{"formula": "[Ru(H₂O)₆]³⁺ complex in water", "case": "S = 1/2 state in an octahedral environment", "xc": "B3LYP-D4/C-PCM with no outer waters", "shortest bond length from Ru to water [Å]": 2.025, "longest bond length from Ru to water [Å]": 2.084}